DFT-r2SCAN gives La₄NiIr₂ in C2/m, no. 12 an electrons per atom (filled shells, La 5d) of 2.1, a band centre from the Fermi level (filled shells, La 5d) of -2.21 eV, an electrons per atom (filled shells, La 4f) of 0.2, a band centre from the Fermi level (filled shells, La 4f) of -2.22 eV, an electrons per atom (filled shells, Ni 3d) of 8.9 and a band centre from the Fermi level (filled shells, Ni 3d) of -1.70 eV.